{"compound": "C at the Σ9 (111)/(-1-15)[1-10] asymmetric tilt grain boundary in fcc Cu", "system": "1.0 solute atoms per nm²", "method": "DFT (r2SCAN)", "remark": "this method missed its lab check; a lower structure may exist", "minimum segregation energy over all sites, relative to the most stable bulk Cu site (negative if bound) [eV]": -0.67}